DFT results

Compound; experimental value; Theory; Remark; Result
trigonal CaMg₂As₂ (0001) covered by trigonal magnesium iodide (0001), lattice match 2; -; r²SCAN+rVV10 with HSE06 band edges; -; "hole barrier from MgI₂ into CaMg₂As₂ -3.24 eV; electron barrier from CaMg₂As₂ into MgI₂ -0.941 eV"
rhombohedral gallium oxide (011̄2) covered by hexagonal aluminum nitride (112̄0); the interface of AlN with Ga2O3: valence band offset = 0.09 eV (AlN's edge is the higher, AlN by plasma-enhanced ALD, XPS Kraut method), conduction band offset = 0.58 eV (AlN's edge is the higher, AlN by thermal ALD, XPS Kraut method); r²SCAN+rVV10 with HSE06 band edges; -; "hole barrier from AlN into Ga₂O₃ 0.784 eV; electron barrier from Ga₂O₃ into AlN 1.79 eV"
tetragonal Ca₃BN₃ (110) covered by orthorhombic disilicon dinitride oxide (110); -; r²SCAN+rVV10 with HSE06 band edges; -; "hole barrier from Si₂N₂O into Ca₃BN₃ -2.75 eV; electron barrier from Ca₃BN₃ into Si₂N₂O 2.61 eV"
trigonal hafnium disulfide (0001) covered by hexagonal beryllium oxide (112̄0); -; r²SCAN+rVV10 with HSE06 band edges; -; "hole barrier from BeO into HfS₂ -1.58 eV; electron barrier from HfS₂ into BeO 6.16 eV"
rhombohedral lithium cobalt oxide (101̄4) covered by cubic lithium chloride (100); -; r²SCAN+rVV10 with HSE06 band edges; -; "hole barrier from LiCl into LiCoO₂ -1.27 eV; electron barrier from LiCoO₂ into LiCl 2.37 eV"
I41/amd LuVO4(100) on I41/amd ScVO4(100); -; r²SCAN+rVV10 with HSE06 band edges; -; "hole barrier from LuVO₄ into ScVO₄ -0.163 eV; electron barrier from ScVO₄ into LuVO₄ 0.119 eV"
trigonal SrMg₂Bi₂ (0001) covered by cubic xenon (111); -; r²SCAN+rVV10 with HSE06 band edges; -; "hole barrier from Xe into SrMg₂Bi₂ -4.79 eV; electron barrier from SrMg₂Bi₂ into Xe 1.62 eV"
orthorhombic indium monosulfide (010) covered by cubic potassium oxide (111); -; r²SCAN+rVV10 with HSE06 band edges; -; "hole barrier from K₂O into InS 1.16 eV; electron barrier from InS into K₂O 2.49 eV"
hexagonal potassium bismuthide (0001) covered by hexagonal potassium antimonide (0001); -; r²SCAN+rVV10 with HSE06 band edges; -; "hole barrier from K₃Sb into K₃Bi -0.384 eV; electron barrier from K₃Bi into K₃Sb 0.314 eV"
Pnma YCrO3(110) on R-3c Ga2O3(10-11); -; r²SCAN+rVV10 with HSE06 band edges; -; "hole barrier from YCrO₃ into Ga₂O₃ 1.09 eV; electron barrier from Ga₂O₃ into YCrO₃ 0.886 eV"
cubic thallium chloride (110) covered by cubic zinc telluride (110); -; r²SCAN+rVV10 with HSE06 band edges; -; "hole barrier from ZnTe into TlCl 1.26 eV; electron barrier from TlCl into ZnTe 1.03 eV"
Fm-3m LiI(100) on Pm-3m Mg3NF3(100); -; r²SCAN+rVV10 with HSE06 band edges; -; "hole barrier from LiI into Mg₃NF₃ 1.16 eV; electron barrier from Mg₃NF₃ into LiI 0.637 eV"
cubic cadmium telluride (100) covered by cubic calcium telluride (100), lattice match 2; -; r²SCAN+rVV10 with HSE06 band edges; -; "hole barrier from CaTe into CdTe -0.268 eV; electron barrier from CdTe into CaTe 0.465 eV"
P42/nmc ZrO2(001) on P21/c Ca3WO6(001); -; r²SCAN+rVV10 with HSE06 band edges; -; "hole barrier from ZrO₂ into Ca₃WO₆ -0.681 eV; electron barrier from Ca₃WO₆ into ZrO₂ 0.392 eV"
cubic lithium zinc nitride (110) covered by tetragonal InGaAs₂ (100) [zincblende (110)]; -; r²SCAN+rVV10 with HSE06 band edges; -; "hole barrier from InGaAs₂ into LiZnN 0.596 eV; electron barrier from LiZnN into InGaAs₂ -0.744 eV"
P-31m SrSb2O6(11-20) on P-3c1 Mg4Ta2O9(0001); -; r²SCAN+rVV10 with HSE06 band edges; -; "hole barrier from SrSb₂O₆ into Mg₄Ta₂O₉ -1.12 eV; electron barrier from Mg₄Ta₂O₉ into SrSb₂O₆ -2.15 eV"
cubic aluminum arsenide (110) covered by cubic sodium fluoride (100); -; r²SCAN+rVV10 with HSE06 band edges; -; "hole barrier from NaF into AlAs -4.69 eV; electron barrier from AlAs into NaF 2.16 eV"
orthorhombic magnesium silicon nitride (010) covered by trigonal silica (101̄0); -; r²SCAN+rVV10 with HSE06 band edges; -; hole barrier from SiO₂ into MgSiN₂ -2.45 eV
cubic indium antimonide (111)A covered by trigonal magnesium antimonide (0001); -; r²SCAN+rVV10 with HSE06 band edges; -; "hole barrier from Mg₃Sb₂ into InSb 0.112 eV; electron barrier from InSb into Mg₃Sb₂ 0.541 eV"
orthorhombic Gd₃NbO₇ (010) covered by cubic silicon (100); -; r²SCAN+rVV10 with HSE06 band edges; 4f levels left out; "hole barrier from Si into Gd₃NbO₇ 2.96 eV; electron barrier from Gd₃NbO₇ into Si -0.184 eV"
tetragonal magnesium antimonate (100) covered by cubic barium stannate (100); -; r²SCAN+rVV10 with HSE06 band edges; -; "hole barrier from BaSnO₃ into MgSb₂O₆ 0.440 eV; electron barrier from MgSb₂O₆ into BaSnO₃ -0.248 eV"
monoclinic lanthanum tantalate (100) covered by cubic silver chloride (100), lattice match 3; -; r²SCAN+rVV10 with HSE06 band edges; -; "hole barrier from AgCl into LaTaO₄ 1.14 eV; electron barrier from LaTaO₄ into AgCl -1.50 eV"
Pnma GeSe(001) on P21/m HfSe3(001); -; r²SCAN+rVV10 with HSE06 band edges; -; "hole barrier from GeSe into HfSe₃ 0.824 eV; electron barrier from HfSe₃ into GeSe 1.33 eV"
hexagonal gallium(II) sulfide (0001) covered by tetragonal zinc fluoride (100); -; r²SCAN+rVV10 with HSE06 band edges; -; "hole barrier from ZnF₂ into GaS -3.83 eV; electron barrier from GaS into ZnF₂ 0.0425 eV"
tetragonal germanium dioxide (100) covered by tetragonal zirconia (100); -; r²SCAN+rVV10 with HSE06 band edges; -; "hole barrier from ZrO₂ into GeO₂ 2.58 eV; electron barrier from GeO₂ into ZrO₂ 4.52 eV"
trigonal selenium (101̄0) covered by tetragonal tin dioxide (100); -; r²SCAN+rVV10 with HSE06 band edges; -; "hole barrier from SnO₂ into Se -2.77 eV; electron barrier from Se into SnO₂ -1.50 eV"
tetragonal Ba₂OTe (001) covered by cubic strontium fluoride (111), lattice match 2; -; r²SCAN+rVV10 with HSE06 band edges; -; "hole barrier from SrF₂ into Ba₂OTe -5.19 eV; electron barrier from Ba₂OTe into SrF₂ 1.47 eV"
rhombohedral NaHoS₂ (101̄4) covered by cubic zinc selenide (100); -; r²SCAN+rVV10 with HSE06 band edges; 4f levels left out; "hole barrier from ZnSe into NaHoS₂ 0.895 eV; electron barrier from NaHoS₂ into ZnSe 0.126 eV"
monoclinic aluminum niobate (001) covered by orthorhombic molybdenum trioxide (100); -; r²SCAN+rVV10 with HSE06 band edges; -; "hole barrier from MoO₃ into AlNbO₄ -1.64 eV; electron barrier from AlNbO₄ into MoO₃ -3.55 eV"
Fm-3m MgO(100) on P42/mnm NiF2(100); -; r²SCAN+rVV10 with HSE06 band edges; -; "hole barrier from MgO into NiF₂ 2.05 eV; electron barrier from NiF₂ into MgO 2.75 eV"
tetragonal lead titanate (100) covered by cubic cadmium fluoride (110); -; r²SCAN+rVV10 with HSE06 band edges; -; "hole barrier from CdF₂ into PbTiO₃ -3.02 eV; electron barrier from PbTiO₃ into CdF₂ -0.657 eV"
cubic lanthanum hafnate (110) covered by cubic barium fluoride (110); -; r²SCAN+rVV10 with HSE06 band edges; -; "hole barrier from BaF₂ into La₂Hf₂O₇ -2.52 eV; electron barrier from La₂Hf₂O₇ into BaF₂ 0.413 eV"